Computed values

r2SCAN run on ordered Sn0.5Ge0.5O2 (No. 14), neutral vacancy on the O sublattice (VO), O-rich finished: formation energy = 4.40 eV
r2SCAN run on InO2Sn (No. 166), neutral vacancy on the O sublattice (VO), O-rich finished: formation energy = 3.85 eV
r2SCAN run on Bi2Ca2Se5 (No. 164), neutral vacancy on the Se sublattice (VSe), Se-rich finished: formation energy = 2.11 eV
r2SCAN run on GeN4Ti5 (No. 194), neutral vacancy on the Ge sublattice (VGe), Ge-rich finished: formation energy = 1.18 eV
r²SCAN+rVV10 run on GaSe5Y6 (No. 12), neutral vacancy on the Ga sublattice (VGa), Ga-rich finished: formation energy = 2.71 eV
r²SCAN+rVV10 run on Cd4MnTe5 (No. 82), neutral vacancy on the Te sublattice (VTe), Te-rich finished: formation energy = 2.74 eV
r2SCAN run on GaIrO4 (No. 109), neutral vacancy on the O sublattice (VO), O-rich finished: formation energy = 2.55 eV
r²SCAN+rVV10 run on AgZn2InTe4 (I-4), neutral Te vacancy, Te-rich finished: formation energy = 2.47 eV
r2SCAN run on B2MgO6Zr (No. 148), neutral vacancy on the O sublattice (VO), O-rich finished: formation energy = 6.88 eV
r²SCAN+U run on B2GeNiO6 (No. 148), neutral vacancy on the Ni sublattice (VNi), Ni-rich finished: formation energy = 6.79 eV
r²SCAN+rVV10 run on sulvanite Cu3NbTe4 (No. 215), neutral vacancy on the Te sublattice (VTe), Te-rich finished: formation energy = 3.99 eV
r²SCAN+U run on FeO8RbTi3 (No. 8), neutral vacancy on the Ti sublattice (VTi), Ti-rich finished: formation energy = 12.86 eV
r2SCAN run on CaHf3N4 (No. 221), neutral vacancy on the N sublattice (VN), N-rich finished: formation energy = 3.96 eV
r2SCAN run on BiPd6Sc (No. 225), neutral vacancy on the Pd sublattice (VPd), Pd-rich finished: formation energy = 1.27 eV
r²SCAN+rVV10 run on Cu2Se2SiTe2Zn (No. 5), neutral vacancy on the Zn sublattice (VZn), Zn-rich finished: formation energy = 1.17 eV
r2SCAN run on B2O6Rb3Y (No. 164), neutral vacancy on the B sublattice (VB), B-rich finished: formation energy = 9.80 eV